Simulation summary

Compound & Space group & System & Theory & Result \\
\hline
LiBa2RuO6 & R-3m & Ca substituting for Li, 1 in 4 & r2SCAN meta-GGA & density of electronic states g(E) within roughly 0.4 eV on either side of the Fermi level 0.375 states/eV per atom; spin polarization near the Fermi level 82.60 %; net spin magnetic moment per cell 5 μB; largest single-site spin moment (m_max) 0.974 μB \\
Zn7Ag2 & #162 & neutral Vac_Ag, 27-atom cell & DFT (PBEsol) & density of electronic states g(E) within roughly 0.4 eV on either side of the Fermi level 0.311 states/eV per atom \\
Rh2Sr & #194 & Ag_Rh (site 1 of 2), 12.5% Ag & DFT (PBEsol) & density of electronic states g(E) within roughly 0.4 eV on either side of the Fermi level 1.029 states/eV per atom \\
TaSn2Pt2Se10 & P-3m1 & neutral F interstitial, 45-atom cell & rVV10 & density of electronic states g(E) within roughly 0.4 eV on either side of the Fermi level 0.241 states/eV per atom \\